Computed values

GGA-PBE predicts that NbPt<sub>2</sub>Si<sub>3</sub> (space group Pmc2<sub>1</sub>) has a calculated E<sub>gap</sub> of 0.00 eV.